Computed values

## amorphous In-Ga-Zn oxide (In:Ga:Zn = 5:1:3), O atom (bonded to 4 In at 2.15 to 2.35 Å), defect-free, quenched sample 1
r²SCAN results
remark: such values missed their lab check; a learned potential made the glass
¹⁷O quadrupole coupling C_Q (eQV_zz/h): 2.39 MHz
quadrupolar asymmetry parameter ηQ: 0.61

## a-InGaZnO₄ cooled at a rate of 270 × 10¹² K/s, O atom (bonded to 1 In and 2 Ga at 1.88 to 2.17 Å), undefected host, quenched structure no. 5
r²SCAN results
remark: such values missed their lab check; a learned potential made the glass
¹⁷O quadrupole coupling C_Q (eQV_zz/h): 4.78 MHz
quadrupolar asymmetry parameter ηQ: 0.47

## amorphous InZnO_x (In/Zn = 1/3), O atom (bonded to 1 In and 3 Zn; 2.84 Å from the defect) at an O vacancy holding one H (charge +1; as H on metal; the missing O was bonded to 1 In and 3 Zn; nearest metals Zn at 1.7 Å, In at 2.1 Å, Zn at 2.2 Å, Zn at 2.5 Å and Zn at 3.1 Å)
LAK on r²SCAN geometries results
remark: such values missed their lab check; a learned potential made the glass
¹⁷O quadrupole coupling C_Q (eQV_zz/h): 2.72 MHz

## amorphous In-Zn oxide (In:Zn = 1:5), O atom (neighbours Zn at 1.94 Å (which has 3 O), Zn at 2.00 Å (4 O), Zn at 2.00 Å (4 O), Zn at 2.09 Å (4 O); 2.35 Å from the defect) at an O vacancy (charge +2; the missing O was bonded to 4 Zn; nearest metals Zn at 2.0 Å, Zn at 2.4 Å, Zn at 2.4 Å, Zn at 2.5 Å and Zn at 3.2 Å)
LAK on r²SCAN geometries results
remark: such values missed their lab check; a learned potential made the glass; includes a lasting rearrangement of the glass
¹⁷O quadrupole coupling C_Q (eQV_zz/h): 2.50 MHz
quadrupolar asymmetry parameter ηQ: 0.66

## non-crystalline In–Ga–Zn oxide with [In]:[Ga]:[Zn] = 4:2:3, O atom (bonded to 2 In and 1 Ga; 3.11 Å from the defect) at an O vacancy holding two H (charge +2; as one H on metal and a hydroxyl; the missing O was bonded to 2 In and 2 Ga; nearest metals Ga at 1.8 Å, Ga at 2.2 Å, In at 2.4 Å, In at 2.5 Å and Zn at 3.5 Å)
r²SCAN results
remark: such values missed their lab check; a learned potential made the glass; the sign means little, as η is near 1
¹⁷O quadrupole coupling C_Q (eQV_zz/h): 2.38 MHz
quadrupolar asymmetry parameter ηQ: 0.99

## amorphous In-Ga-Zn oxide (In:Ga:Zn = 1:3:6), O atom (bonded to 1 Ga and 3 Zn; 3.27 Å from the defect) at an O vacancy (charge +2; the missing O was bonded to 4 Zn; nearest metals Zn at 2.2 Å, Zn at 2.3 Å, Zn at 2.5 Å, Zn at 2.6 Å and Zn at 2.7 Å)
LAK on r²SCAN geometries results
remark: such values missed their lab check; a learned potential made the glass
¹⁷O quadrupole coupling C_Q (eQV_zz/h): 2.22 MHz

## amorphous GaZnO_x (Ga/Zn = 1/5), O atom (neighbours Zn at 1.91 Å (which has 3 O), Zn at 1.94 Å (3 O), Zn at 1.95 Å (5 O), Zn at 1.95 Å (4 O); 2.49 Å from the defect) at an O vacancy holding one H (charge -1; as H on metal; the missing O was bonded to 4 Zn; nearest metals Zn at 1.4 Å, Zn at 1.6 Å, Zn at 1.8 Å, Zn at 2.2 Å and Zn at 3.6 Å)
HSE06 on r²SCAN geometries results
remark: such values missed their lab check; a learned potential made the glass; metals trap two of the electrons, and in HSE06 such forms are almost never as stable as charge +1; the sign means little, as η is near 1
¹⁷O quadrupole coupling C_Q (eQV_zz/h): -1.09 MHz
quadrupolar asymmetry parameter ηQ: 0.60

## non-crystalline In–Ga–Zn oxide with [In]:[Ga]:[Zn] = 1:3:2, O atom (bonded to 3 Ga and 1 Zn; 2.85 Å from the defect) at interstitial H (charge -1; as H on metal; nearest metals Ga at 1.6 Å, Zn at 1.8 Å, Ga at 3.0 Å, Ga at 3.3 Å and Zn at 3.4 Å)
r²SCAN results
remark: such values missed their lab check; a learned potential made the glass; usually not the lowest form at this charge
¹⁷O quadrupole coupling C_Q (eQV_zz/h): 1.73 MHz
quadrupolar asymmetry parameter ηQ: 0.48

## non-crystalline In–Ga–Zn oxide with [In]:[Ga]:[Zn] = 2:2:1, O atom (bonded to 4 In; 3.34 Å from the defect) at interstitial H (charge -1; as H on metal; nearest metals Zn at 1.6 Å, In at 2.1 Å, Ga at 2.7 Å, In at 2.8 Å and In at 3.3 Å)
LAK on r²SCAN geometries results
remark: such values missed their lab check; a learned potential made the glass; usually not the lowest form at this charge; includes a lasting rearrangement of the glass
¹⁷O quadrupole coupling C_Q (eQV_zz/h): -2.40 MHz

## In₂O₃ with an amorphous structure, O atom (bonded to 4 In; 3.00 Å from the defect) at interstitial H (charge +1; as a hydroxyl; nearest metals In at 2.7 Å, In at 2.7 Å, In at 2.8 Å, In at 3.1 Å and In at 3.3 Å)
r²SCAN results
remark: such values missed their lab check; a learned potential made the glass; includes a lasting rearrangement of the glass
¹⁷O quadrupole coupling C_Q (eQV_zz/h): -3.22 MHz
quadrupolar asymmetry parameter ηQ: 0.43

## amorphous In-Ga-Zn oxide (In:Ga:Zn = 1:2:1), O atom (bonded to 2 Ga and 1 Zn at 1.80 to 1.94 Å), defect-free, quenched sample 2
HSE06 on r²SCAN geometries results
remark: such values missed their lab check; a learned potential made the glass
¹⁷O quadrupole coupling C_Q (eQV_zz/h): 5.17 MHz

## amorphous In-Ga-Zn oxide (In:Ga:Zn = 3:1:1), O atom (bonded to 2 In and 2 Ga at 1.83 to 2.38 Å), defect-free, quenched sample 1
r²SCAN results
remark: such values missed their lab check; a learned potential made the glass
¹⁷O quadrupole coupling C_Q (eQV_zz/h): 2.04 MHz
quadrupolar asymmetry parameter ηQ: 0.80